DFT results

When the Ti_Al-N_i pair in ruthenium monoaluminide (Pm-3m) (CsCl-type structure, 108-site supercell) is calculated with DFT (r2SCAN), the pair separation r(Ti–N) for the most stable structure identified is 1.88 angstrom.
When aqueous-phase Ti(OOH)(OH)2-NHTi(OH)3 (before reaction begins at the bond denoted by the dash) is calculated with B3LYP-D4/C-PCM, the interatomic distance r(Ti-N) for the bond to the departing group is 2.068 angstrom.